Computed values

r2SCAN on r2SCAN+rVV10 geometries run on TiN(111), with a full layer of NH in the places of the next N, intact adsorbed hexafluoroacetylacetone (enol), coverage 1.08 per nm² (remark: an idealized termination; a bond of the surface opens) finished: Φ (with adsorbate) = 4.61 eV
r2SCAN on r2SCAN+rVV10 geometries run on bare Al(111), adsorbed product of the step AlMe3 → AlMe2* + Me*, coverage 0.91 per nm² (remark: the product may have lower forms) finished: Φ (with adsorbate) = 4.18 eV
r2SCAN on r2SCAN+rVV10 geometries run on bare Pd(111), intact adsorbed MoO2Cl2, coverage 0.95 per nm² (remark: at best metastable, as a reacted form is lower) finished: Φ (with adsorbate) = 5.81 eV
r2SCAN on r2SCAN+rVV10 geometries run on adsorbate-free Pt (111) facet, reacted B2H6 (split into B2H3 (on Pt) and 3 × H (on Pt)), coverage 0.94 per nm² (remark: other products may be lower) finished: Φ (with adsorbate) = 5.42 eV
r2SCAN on r2SCAN+rVV10 geometries run on adsorbate-free Cu (111) facet, intact adsorbed SF4, coverage 1.14 per nm² finished: Φ (with adsorbate) = 4.96 eV
r2SCAN on r2SCAN+rVV10 geometries run on adsorbate-free Ta (110) facet, reacted O3 (split into 3 × O (on Ta)), coverage 0.81 per nm² (remark: other products may be lower) finished: Φ (with adsorbate) = 4.72 eV
r2SCAN on r2SCAN+rVV10 geometries run on adsorbate-free Co (0001) facet, adsorbed product of the step B2H6 → H* + B2H5* (B2H6 dissociates at its B-H bond), coverage 1.19 per nm² (remark: the product may have lower forms) finished: Φ (with adsorbate) = 4.90 eV
r2SCAN on r2SCAN+rVV10 geometries run on adsorbate-free W (110) facet, intact adsorbed butanal, coverage 0.88 per nm² finished: Φ (with adsorbate) = 4.20 eV
r2SCAN on r2SCAN+rVV10 geometries run on adsorbate-free Ru (0001) facet, intact adsorbed PCl3, coverage 0.99 per nm² (remark: at best metastable, as a reacted form is lower) finished: Φ (with adsorbate) = 4.76 eV